Computed values

Compound  Space group  System  lab value  Theory  Remark  Result
alpha-Ta2C  P-3m1  +1.6% biaxial strain in the (11-20) plane  -  MACE-MPA-0 (machine-learned potential)  -  E_strained − E_unstrained 11.87 meV/atom; half-trace of the in-plane stress tensor (compression negative) 8.326 GPa
SnGe2SiTe8  P-4  -  -  LDA  doubtful: it includes the strain energy of another functional's geometry  ΔHf 0.0 eV per atom
CdPb2S3  Immm  -1.6% biaxial strain in the (001) plane  -  r²SCAN  -  distance from sulfur to the furthest atom in its first coordination sphere 3.062 Å; strain along the (001) plane normal 1.305 %
Zn5Cu3  P4/mmm  -  -  GGA-PBEsol  -  lowest zone-center optical phonon frequency (negative if imaginary) 71.95 cm⁻¹
BAs (boron monoarsenide)  R-3m  -  BAs (F-43m): smallest direct gap 4.12 eV (298 K, ellipsometry)  B1WC  -  theoretical lowest direct band-gap energy E_dir 2.885 eV
intermetallic Y3FeZn2  P4/mmm  -  -  GGA-PBEsol  -  volume per atom 21 Å^3/atom
intermetallic Ca2AgGa  Fm-3m  -  -  r²SCAN  -  volume per atom 25 Å^3/atom
ZnCd3Se2Te2  Cmm2  -  -  r²SCAN  -  CBM effective mass 0.10 m0